compound & system & functional & remark & energy barrier for the entire pathway, neglecting zero-point vibrational energy [eV] \\
\hline
inward hopping of O at the Ir (111) facet & O overlayer of areal density 10.3 nm⁻² (6 atoms per cell), most weakly held atom penetrating from its optimal site on the surface to its optimal site no more than 2.15 Å beneath it, remainder left adsorbed & r2SCAN+rVV10 on rescaled rev-vdW-DF2 geometries & not checked against measurements; the saddle leads to a state with a displaced host atom & 2.55 \\